post-reaction complex for the gas-phase ligand metathesis ZrCl$_{4}$ + In(CH$_{3}$)$_{3}$ → Zr(CH$_{3}$)Cl$_{3}$ + In(CH$_{3}$)$_{2}$Cl, multiplicity: singlet by ωB97X-D3(BJ) → d(Zr–Cl) for the bond broken by the reaction 2.57 angstrom, Zr-Cl MBO (bond broken on reaction) 0.59, d(In–C) for the bond broken by the reaction 4.40 angstrom, In-C MBO (bond broken on reaction) 0.00, d(Zr–C) for the bond formed by the reaction 2.17 angstrom, zirconium-carbon bond order from Mayer analysis for the bond that the reaction forms 1.16
encounter complex in the gas-phase protolytic reaction of Zr(CH$_{3}$O)$_{2}$Cl$_{2}$ with CH$_{3}$OH yielding Zr(CH$_{3}$O)$_{3}$Cl and HCl, multiplicity: singlet by ωB97X-D3(BJ) → d(Zr–Cl) for the bond broken by the reaction 2.43 angstrom, Zr-Cl MBO (bond broken on reaction) 0.84, d(H–O) for the bond broken by the reaction 0.97 angstrom, H-O MBO (bond broken on reaction) 0.94, d(Zr–O) for the bond formed by the reaction 2.34 angstrom, zirconium-oxygen bond order from Mayer analysis for the bond that the reaction forms 0.27
gas-phase reaction between ZrCl$_{4}$ and GeH$_{2}$ yielding the insertion product Zr(GeH$_{2}$Cl)Cl$_{3}$ by ωB97X-D3(BJ) → r(Zr–Cl) of the reacting bond in the first reactant 2.31 angstrom, Mayer bond order of the reacting Zr-Cl bond in the first reactant 1.12, Hirshfeld partial charge on the Zr atom of the first reactant 0.63 e